Calculated properties

MoW₂Te₆, sheet
functional: RPBE
computed band gap: 1.20 eV

HfSiO4 (I41/amd), (110) surface, 9.4 Å film
functional: PBEsol
ionization energy: 7.92 eV

HfTi₃O₈ (No. 71), neutral O vacancy (VO) (site 1 of 3), 36-atom cell, from the pure elements
functional: PBEsol
formation energy: 5.78 eV

Sb₂S₃, I atom occupying a S lattice site (IS) (6-fold site) in a sheet, under -0.5% of biaxial strain in its plane, 3.7% I
functional: PBEsol
work function: 4.59 eV